DFT results

Task: estimate the rev-vdW-DF2 result for the reaction TiNBr3* → TiBr3* + N* on N/Ti-terminated TiN(100) (remark: this method puts whole depositions too far uphill).
Answer: ΔEr (each adsorbed species calculated separately) 2.46 eV

Task: estimate the LAK on r²SCAN geometries result for a Ga atom (bonded to 4 O; 3.68 Å from the defect) at an O vacancy holding two H (charge 0; as two H on metals; the missing O was bonded to 2 In, 1 Ga and 1 Zn; nearest metals Ga at 1.7 Å, Zn at 2.0 Å, In at 2.2 Å, In at 2.6 Å and Zn at 3.3 Å) in non-crystalline InGaZnO4 formed by cooling at 3 kelvin per picosecond (remark: such values missed their lab check; a learned potential made the glass).
Answer: NQCC C_Q for Ga-71 -18.0 MHz

Q: What does r2SCAN give for a helium interstitial defect (He_i) in Cu (space group No. 225) (another low site, He next to 6 Cu, 1.79 Å from the nearest ideal Cu site) (remark: rough, from a coarse k-mesh)?
A: The relaxation volume is 10.3 Å³.

Task: estimate the r2SCAN result for polar orthorhombic (Pca21) HfO2 with Co on 9.38% of the cation sites and compensating vacancies on 4.69% of the O sites (stress-free, one quasi-random Hf29Co3O61 cell) (remark: not checked against measurements).
Answer: Hill-averaged bulk modulus 201 GPa and shear modulus (Voigt–Reuss–Hill average) 90 GPa

Task: estimate the HSE06 result for oxygen-site carbon (C_O) in alpha-quartz SiO2 (charge 0, spin 1, about C1 symmetry, nucleus: C with 2 Si at 1.79 Å, part of the defect and with the most spin).
Answer: principal ¹³C hyperfine coupling constant of smallest magnitude 26.0 MHz, intermediate-magnitude principal value of the ¹³C hyperfine tensor 135 MHz, principal ¹³C hyperfine coupling constant of largest magnitude 139 MHz and core-polarization contribution to the ¹³C isotropic hyperfine coupling constant -82.2 MHz

Q: What does RPBE give for the hcp Ru(0001) / I4/mmm Pt2Si(112) junction (listed from the bottom up, matched at 15:4 surface cells, strained by up to 1.9%, close-packed rows parallel) (remark: the same calculation in r2SCAN missed its lab check; an idealized interface)?
A: The Wad of the Ru/Pt2Si interface with Ru below is 2.69 J/m².

Task: estimate the rev-vdW-DF2 result for the dissociation step *RuCl2(CO)2 → *RuCl2(CO) + *CO on N/Ru(0001) with 5.9 N atoms per nm² already on the surface (1.02 nm² cell) (remark: the barrier may be too high, as the path starts above the reactants' lowest state; the saddle has no imaginary mode on a rigid slab).
Answer: breaking Ru-C bond distance at the TS 2.40 Å, net charge on the adsorbate at the saddle point (Bader partitioning) -0.41 e and ZPE correction to the forward barrier -0.05 eV

Task: estimate the harmonic transition-state theory on optB88-vdW//rev-vdW-DF2 result for the reaction Al(CH3)2Cl2* → Al(CH3)2Cl* + Cl* on Al/Co-terminated CoAl(110) (remark: the same calculation in rev-vdW-DF2 missed its lab check on barriers; a bond is so stretched that an adsorbate may be little more than its pieces; a pose with a barely broken bond is lower).
Answer: log10(kf/s⁻¹) at 200 °C 10.9, log10(kf/s⁻¹) at 300 °C 11.3 and log10(kf/s⁻¹) at 400 °C 11.5

Task: estimate the optB88-vdW//rev-vdW-DF2 result for the NH2* + O* reaction yielding NH* + OH* on the Si-terminated (021) face of TiSi2 in the C49 structure (axis convention a < c < b) (remark: not checked against measurements).
Answer: ΔEr (each adsorbed species calculated separately) 0.53 eV

Q: What does ωB97M-V//ωB97X-D3(BJ) give for the gas-phase dissociative ionization e⁻ + InMe3(py) → InMe2(py) + CH3⁺ + 2 e⁻ (py: pyridine) (remark: not checked against measurements)?
A: The thermochemical reaction threshold ΔE(0 K) is 12.59 eV.

Q: What does ωB97X-D3(BJ) give for the gas-phase transition state [WF6···Si(OH)(OSiH3)3]‡ leading to W(OSi(OSiH3)3)F5 + HF (singlet path; second reactant: a molecular model of a lone silanol; surface modeled: silica)?
A: The magnitude of the imaginary vibrational frequency is 385 cm-1 and the Hirshfeld group charge Q of the atoms originating from the first reactant is 0.00 e.

Task: estimate the ωB97X-D3(BJ) result for gaseous GeH2(NCMe) (name: (acetonitrile)dihydridogermanium).
Answer: q_Hirshfeld(Ge) 0.00 e, q_Hirshfeld of each terminal H on the central Ge -0.12 e and Hirshfeld charge on the acetonitrile ligand 0.24 e